First-principles data

| compound | space group | system | method | remark | result | measured |
|---|---|---|---|---|---|---|
| tetragonal MgZn3Te4 | I-42m | - | TASK | - | calculated TASK band gap indirectness (E_dir − E_g) 0.00 eV | - |
| (1 1 0)-oriented orthorhombic RbPt5Ge2 surface | Immm | - | DFT (r2SCAN) | - | surface energy σ 0.8 J m-2 | - |
| triclinic CaAs2P | P-1 | - | DFT (r2SCAN) | - | bulk elastic modulus 48 GPa | - |
| Cs4RhO5 | I4 | - | DFT (r2SCAN) | the magnetic order is undecided | largest site-resolved magnetic moment 1.12 μB; magnetization 0.15 T; ferromagnetic stabilization energy relative to the lowest competing magnetic order -3 meV per magnetic atom | - |
| beta-gallium nitride | - | - | hybrid DFT (HSE06) | - | calculated lowest direct bandgap 3.00 eV; calculated band gap with SOC 3.00 eV; crystal density 6.11 g/cm³; decomposition energy ΔE_d (compound minus competing phases) 10 meV atom⁻¹ | band gap 3.3 eV (zincblende, 0 K, direct), band gap 3.23 eV (zincblende, direct, modulated photoreflectance), density 6.095 g/cm³ (zincblende) |
| vulcanite copper monotelluride | - | - | r2SCAN+rVV10 | - | elongation of the Wulff shape 1.74; degree of flatness of the equilibrium particle shape 2.19; surface area fraction of the dominant form on the equilibrium crystal shape 50 %; Wulff-averaged surface energy 0.34 J m-2; formation energy of a 5 nm nanoparticle 0.006 eV atom⁻¹; equilibrium crystal shape (ECS) sphericity Ψ 0.76 | - |
| orthorhombic Sr3AlSb3 | Cmce | - | DFT (r2SCAN) | - | mean atomic volume 35 A^3/atom | - |
| monoclinic Mg2CdZn2Se5 | C2 | - | r2SCAN+rVV10 | - | mean atomic volume 25 A^3/atom | - |
| Hf4BN2 | C2/m | (31-1) surface | the study of adsorption in HSE06 (starting from r2SCAN's structures) | - | E_ad of H using HSE06 -0.837 eV | - |
| (1 0 1)-oriented tetragonal Cu2InBSe4 surface | I-4 | - | DD-RSH-CAM, as a correction to r2SCAN+rVV10 | - | DD-RSH-CAM ionization potential 5.96 eV; EA (DD-RSH-CAM) 3.61 eV | - |
| monoclinic Y7Cu16NbO32 | C2 | - | r2SCAN+U | - | ΔH_f -1.9 eV atom⁻¹ | - |
| (1 0 0)-oriented orthorhombic MnFe6Co5 surface | Cmmm | - | DFT (r2SCAN) | - | surface energy σ 2.5 J m-2 | - |
| monoclinic zirconium trichloride | C2/m | - | r2SCAN+rVV10 | - | calculated E_g 0.6 eV | - |
| tetragonal Zn2GaPN4 | I-4 | Si dopant on a N site | the study of a defect (r2SCAN, along one configuration coordinate) | - | full width at half height of the defect luminescence band at 300 K 0.45 eV; HR factor of the defect 7.3 | - |
| (20-21)-oriented Sc2SnC MAX phase surface | - | - | DFT (r2SCAN) | - | surface energy σ 1.3 J m-2 | - |
| orthorhombic Lu3Pd | Pnma | - | DFT (r2SCAN) | - | crystal density 10.16 g/cm³; decomposition energy ΔE_d (compound minus competing phases) 9 meV atom⁻¹; E_coh 4.74 eV atom⁻¹; Fermi-level density of states 0.99 per eV per atom | - |